First-principles data

When Na3BiSe4 in I-43m is calculated with LDA, the softest optical mode frequency at q = 0 (negative if unstable) is 30.80 cm-1. When Cd₂InVO₆ in C2/m is calculated with MACE-MPA-0 (machine-learned potential), the softest optical mode frequency at q = 0 (negative if unstable) is 46.46 cm-1. When FeSi-type osmium monosilicide is calculated with LDA, the softest optical mode frequency at q = 0 (negative if unstable) is 121.0 cm-1. When K2NiO2 in I4/mmm (-3% biaxial strain in the (001) plane, other dimensions held) is calculated with PET-OMat-S (machine-learned potential), the softest optical mode frequency at q = 0 (negative if unstable) is 93.37 cm-1. We ran PET-OMAD-S (machine-learned potential) on half-Heusler MgCuBi ((110)-plane biaxial strain: +0.75%) and found that its softest optical mode frequency at q = 0 (negative if unstable) is 134.2 cm-1. When ZrHfO₄ in P4/mmm (under 10 GPa pressure) is calculated with PBEsol, the softest optical mode frequency at q = 0 (negative if unstable) is -186.1 cm-1. We ran SevenNet-0 (machine-learned potential) on Sr₂SiN₂Cl₂ in C2/m and found that its softest optical mode frequency at q = 0 (negative if unstable) is -70.60 cm-1. When 2H-tungsten diselenide (ε_[1-100] = -0.8%, uniaxial) is calculated with PBE+D3(BJ), the softest optical mode frequency at q = 0 (negative if unstable) is 26.76 cm-1. We ran SevenNet-l3i5 (machine-learned potential) on La₂SiGe in Pmn2₁ and found that its softest optical mode frequency at q = 0 (negative if unstable) is 65.19 cm-1. We ran SevenNet-0 (machine-learned potential) on Mg₄GeSiO₈ in P3m1 and found that its softest optical mode frequency at q = 0 (negative if unstable) is 124.4 cm-1. When NbCoNiAl in P4mm is calculated with PET-OMat-S (machine-learned potential), the softest optical mode frequency at q = 0 (negative if unstable) is 153.4 cm-1. When TaSiC₂ in R3m is calculated with r2SCAN, the softest optical mode frequency at q = 0 (negative if unstable) is 152.9 cm-1.